Simulation summary

DFT (r2SCAN) gives FeNiB2 in Amm2 (-2% uniaxial strain along [010]) a calculated band gap of 0.00 eV.
DFT (PBEsol) predicts that a two-dimensional (2D) nanosheet of WO2 (tungsten dioxide) has a hole mass (harmonic mean over directions) of 0.760 m_e and a mean in-plane Young's modulus of the sheet of 246.6 N/m.